Simulation summary

compound & case & theory & remark & result \\
\hline
bare Pt(111) facet & reaction Co(C5H5)(CO)* → Co(C5H5)* + CO* (further dissociation; following CoCp(CO)2 → Co(C5H5)(CO)* + CO*; the grafted Co is bonded to three Pt of the surface), surface supercell of 1.07 nm² & RPBE//r2SCAN+rVV10 & not checked against measurements; its electronic state is in doubt & reaction barrier referenced to the starting point of the path 0.32 eV; reverse barrier height E$_b$,rev 0.62 eV \\
gaseous HfCl3Br & name: bromotrichlorohafnium & G0W0@ωB97X-D3(BJ)//ωB97X-D3(BJ) & not checked against measurements & BE of occupied level 1 (levels counted from the highest, degeneracies grouped) 11.5 eV; BE of occupied level 2 (levels counted from the highest, degeneracies grouped) 12.2 eV; BE of occupied level 3 (levels counted from the highest, degeneracies grouped) 12.6 eV; BE of occupied level 4 (levels counted from the highest, degeneracies grouped) 12.6 eV; BE of occupied level 5 (levels counted from the highest, degeneracies grouped) 13.1 eV; BE of occupied level 6 (levels counted from the highest, degeneracies grouped) 13.6 eV \\
the reaction Cu(hfac)(cod)* → Cu(cyclo[CH2CH2CHCHCH2CHCHCH])(hfac)* + H* on Al/Cu-terminated θ-CuAl2(101) & cod: 1,5-cyclooctadiene, hfac: hexafluoroacetylacetonate & optB88-vdW//rev-vdW-DF2 & the same calculation in rev-vdW-DF2 missed its lab check; it probably has a faster way to split; further bonds break past the saddle & E$_a$ from the adsorbed reactant 1.24 eV; transition-state energy relative to the gas-phase reactant -1.44 eV \\
Ir(CH$_2$CHCH$_2$)(CO) on the (100) surface of iridium & - & optB88-vdW//rev-vdW-DF2 & the same calculation in rev-vdW-DF2 missed its lab check & formation energy ΔE$_f$ with respect to solid iridium and gaseous CH$_4$, H$_2$O and H$_2$ 2.61 eV \\